orthorhombic Co1 Pd2 Rb2 S4 [Fmmm] by r2SCAN with spin–orbit coupling => Co orbital moment for magnetization along the b axis 0.023 Bohr magnetons, orbital contribution to the Co magnetic moment with spins oriented along the a axis 0.021 Bohr magnetons